Formula	Symmetry	Case	Method	Near-Fermi-level density of states (DOS, window half-width ≈ 0.4 eV) [states/eV per atom]
W2Co3Ir	R-3m	-	rVV10	1.371
Ta2NbC3	P-3m1	neutral C vacancy (next to 3 Nb and 3 Ta), 24-atom cell	DFT-PBE	0.356
NiSiAs	F-43m	-	DFT-PBE	0.538
TiMoN2	P-3m1	O_N, 1 out of 18	vdW-DF-C09	0.310
ordered Mg0.25Zn0.75	P6_3/mmc	-	PW91	0.270
HfZrTiN3	Imm2	neutral Zr_Hf, supercell of 30 atoms	r2SCAN+SOC	0.382
ZrTi2O	Cmmm	-	DFT-r2SCAN	0.645
Ta3VW2N6	Pmm2	-	vdW-DF-cx	0.349
Zr3NbC4	R-3m	neutral Nb_Zr (site 2 of 2), supercell of 32 atoms	DFT-PBEsol	0.260
TaSiAs	P4/nmm	Ga_Si, (001)-oriented, in-plane biaxial strain of +1%, 1 of 8 sites doped	DFT-PBEsol	0.249
CuGaTe2	R3m	-	DFT-PBE	0.203
ordered Hf0.5Ti0.5N	P4/mmm	Na_Hf, 1 out of 8	DFT-r2SCAN	0.380
fcc Ti	-	neutral B_i, supercell of 27 atoms	DFT (LDA)	1.475
ordered W0.25Mo0.75N	P-6m2	-	vdW-DF-cx	0.388
NbWS3Se	P3m1	-	DFT-r2SCAN	0.369
TiWC	P3m1	-	DFT-PBE	0.449